Calculated properties

Compound  Space group  Method  Result
SrRhAs  I41md  r2SCAN meta-GGA  computed band gap 0.00 eV
Au6Zn7  R-3m  r2SCAN meta-GGA  states at Fermi level with spin-orbit coupling 0.24 per eV per atom
Sr2CePaO6  P21/c  r2SCAN meta-GGA  volume 16.4 Å³ per atom
Ca3W3N5  P-1  r2SCAN meta-GGA  computed band gap with spin-orbit coupling 0.00 eV
Sc4Pd15In  P4/mmm  r2SCAN meta-GGA  permittivity at 633 nm (ε1) 18; permittivity at 633 nm (ε2) 24
InGeF3  P21  r2SCAN+rVV10  electrons per atom (filled shells, Ge 4p) 1.1; band centre from the valence band top (filled shells, Ge 4p) -4.28 eV; electrons per atom (filled shells, F 2p) 5.6; band centre from the valence band top (filled shells, F 2p) -4.88 eV
Cu2Cr3GeS8  R-3m  r2SCAN meta-GGA  log moment slope with log volume 0.58; hydrostatic bulk modulus 95.9 GPa
BaLa(BO3)2  R-3  r2SCAN meta-GGA  mean Bader charge (Ba) 1.69 e; mean Bader charge (La) 2.28 e; mean Bader charge (B) 2.41 e; mean Bader charge (O) -1.46 e
SrRu2Sn3  Cmcm  r2SCAN meta-GGA  field gradient Vzz (Sr) -4.67 ×10²¹ V/m²; field gradient's asymmetry (Sr) 0.28; quadrupole coupling size (Sr) 34.4 MHz; highest NQR line (Sr) 5.70 MHz; field gradient Vzz (Ru) 2.96 ×10²¹ V/m²; field gradient's asymmetry (Ru) 0.89
SrMg5In2  Immm  r2SCAN meta-GGA  interband ε2 (0.5 eV) 39; interband ε2 (0.75 eV) 26; interband ε2 (1 eV) 22; interband ε2 (1.25 eV) 25; interband ε2 (1.5 eV) 34; interband ε2 (2 eV) 28
CePuP2  R-3m  r2SCAN meta-GGA  states at Fermi level with spin-orbit coupling 1.58 per eV per atom
TaNbP  Pnma  r2SCAN meta-GGA  field gradient Vzz (Ta) -7.32 ×10²¹ V/m²; field gradient's asymmetry (Ta) 0.57; quadrupole coupling size (Ta) 561 MHz; highest NQR line (Ta) 116 MHz; field gradient Vzz (Nb) -1.10 ×10²¹ V/m²; field gradient's asymmetry (Nb) 0.22